Simulation summary

- host-network oxygen near the interface of a-In3GaZn2O8 covered by a-Al2O3, 2.0 Å into the amorphous Al2O3 from interface 1, total charge +1, reaction: O-H → H on another O, sought towards the channel's middle: r2SCAN (remark: one path at one site in one model; not checked against measurements) forward activation energy 1.10 eV, ETS − EFS 1.43 eV, reaction energy -0.32 eV
- adsorbed Ti(CH3)Cl3 on Al-terminated Al3Ti(110) carrying 10.0 pre-adsorbed Cl per nm², slab area 1.4 × 10⁻¹⁴ cm² per cell: r2SCAN+rVV10//rev-vdW-DF2 (remark: the same calculation in rev-vdW-DF2 missed its lab check on clean surfaces; the surface itself rearranges; an adsorbed state may be short-lived; the layer has a lower arrangement that the search missed; may include a further rebuilding of the surface; the clean surface was searched harder than the layer; it binds differently on the clean surface) adsorption energy difference from the bare surface (positive if weaker) 1.89 eV